{"compound": "Rb2InBiCl6", "space_group": "R3, #146", "method": "hybrid DFT (HSE06)", "atomic volume [Å³/atom]": 36}
{"compound": "Hf3S3Se2Te", "space_group": "P3m1, #156", "system": "P-for-Te substitution, 1 in every 4 substituted", "method": "HSE06+D3(BJ)", "density of states within about 0.4 eV of the Fermi energy [states/eV per atom]": 0.076}
{"compound": "Nb3Al2C", "space_group": "P4132, #213", "system": "As-for-Al substitution, 1 in every 8 substituted", "method": "SOGGA", "remark": "doubtful", "energy of substitution [eV]": 0.5}
{"compound": "La2Pd", "space_group": "R-3m, #166", "method": "DFT (r2SCAN)", "density of states within about 0.4 eV of the Fermi energy [states/eV per atom]": 1.048}
{"compound": "YCuAs2", "space_group": "C2/m", "system": "Al substituting for As (4-fold site), 1 in 16", "method": "DFT (r2SCAN)", "remark": "doubtful: the cells may differ in a second way, such as a distortion that only some of them made, so their differences needn't come from the stated change", "density of states within about 0.4 eV of the Fermi energy [states/eV per atom]": 0.260}
{"compound": "Fe2CoPd", "space_group": "P4/mmm, #123", "method": "DFT (PBEsol)", "C13 [GPa]": 177.8, "C33 [GPa]": 276.1, "C44 [GPa]": 124.0, "highest spin magnetic moment among all atomic sites [Bohr magnetons]": 3.014, "Poisson's ratio ν_H in the Hill approximation": 0.311}
{"compound": "Mn3Sn", "space_group": "P63/mmc, #194", "system": "(10-10) face, 4.6 Å thin film", "method": "DFT (r2SCAN)", "remark": "doubtful", "electron work function [eV]": 4.2}
{"compound": "NbNi3", "system": "(001) film, about 14 Å thick, with Ta for the outermost Nb", "method": "hybrid DFT (HSE06)", "calculated bandgap [eV]": 0.0}
{"compound": "Ca2SnO4", "space_group": "Pbam", "system": "Ag substituting for Ca, 1 in 8", "method": "MS1", "remark": "doubtful: it includes the strain energy of another functional's geometry", "energy of substitution [eV]": 6.6}
{"compound": "zinc-blende ZnTe", "system": "Sc-for-Zn substitution, 1 in every 16 substituted", "method": "DFT (PBEsol)", "M_tot per cell [Bohr magnetons]": 0.924, "highest spin magnetic moment among all atomic sites [Bohr magnetons]": 0.505}
{"compound": "SrCa7", "space_group": "Fm-3m, #225", "system": "Ba-for-Sr substitution, 1 in every 4 substituted", "method": "DFT (PBEsol)", "density of states within about 0.4 eV of the Fermi energy [states/eV per atom]": 1.244}
{"compound": "Ta2O5", "space_group": "Cmmm", "system": "Mn substituting for Ta, 1 in 12", "method": "DFT (PBEsol)", "energy of substitution [eV]": 6.4}
{"compound": "Sr4SbTe3", "space_group": "Pm-3m, #221", "system": "neutral Sr-site vacancy (next to 6 Te), 32-atom cell, chemical potentials of the pure elements", "method": "OFR2", "formation enthalpy [eV]": 6.0}
{"compound": "Sc6PAs5", "space_group": "C2/m", "system": "(010) surface, 17.1 Å film", "method": "r2SCAN+D3(BJ)", "E_surf [J/m2]": 1.7}
{"compound": "Nb5IrRh4", "space_group": "P4/mmm, #123", "system": "(101) face, 11.2 Å thin film", "method": "EV93", "electron work function [eV]": 3.6}
{"compound": "Ta3Nb5W6", "space_group": "Amm2, #38", "method": "BEEF-vdW", "calculated bandgap [eV]": 0.0}
{"compound": "Sc4Ag2ZnAl", "space_group": "R-3m, #166", "system": "neutral Ag-site vacancy, 32-atom cell, chemical potentials of the pure elements", "method": "r2SCAN+SOC", "remark": "doubtful: it includes the strain energy of another functional's geometry", "formation enthalpy [eV]": 1.4}
{"compound": "CaPdNiAl5", "space_group": "Imm2, #44", "method": "DFT (PBEsol)", "density of states within about 0.4 eV of the Fermi energy [states/eV per atom]": 0.351}
{"compound": "Heusler ScCu2Al", "system": "neutral Cu-on-Al antisite defect, 32-atom cell, chemical potentials of the pure elements", "method": "hybrid DFT (HSE06)", "remark": "doubtful: it includes the strain energy of another functional's geometry", "formation enthalpy [eV]": 1.4}
{"compound": "NpRh2Ge2", "space_group": "I4/mmm, #139", "system": "Si-for-Ge substitution, 10% Si-doped", "method": "DFT (PBEsol)", "unit-cell edge length a [Å]": 4.041, "lattice parameter c [Å]": 10.39, "average distance from the dopant site to its 5 nearest neighbors [Å]": 2.382, "change in cell volume per atom [%]": -0.672}
{"compound": "SrSnO3", "space_group": "Cmcm, #63", "system": "(110) face, 6.1 Å thin film", "method": "DFT (r2SCAN)", "EA [eV]": 3.3}
{"compound": "La3Ag2", "space_group": "Fmmm, #69", "method": "DFT (PBEsol)", "Θ_D (elastic) [K]": 173.3}
{"compound": "Al2AsSb", "space_group": "Pm, #6", "system": "Cd-for-Al substitution (site 5 of 6), 16.7% Cd-doped", "method": "DFT (r2SCAN)", "unit-cell edge length a [Å]": 7.243, "unit cell dimension b [Å]": 4.158, "lattice parameter c [Å]": 10.56, "average distance from the dopant site to its 4 nearest neighbors [Å]": 2.755, "change in cell volume per atom [%]": 1.591}
{"compound": "ZrSn3S7Se", "space_group": "Pm, #6", "system": "neutral S-site vacancy (site 3 of 7), 36-atom supercell", "method": "r2SCAN+D3(BJ)", "average outward relaxation of the first-neighbor shell around the defect [Å]": 0.137, "largest atomic shift in the host crystal [Å]": 0.404}